| crystal | system | method | shortest adsorbate–surface W–Cu distance [Å] |
|---|---|---|---|
| WCl5 adsorption complex on clean Cu(100) | coverage 0.99 per nm², intact | rev-vdW-DF2 | 2.78 |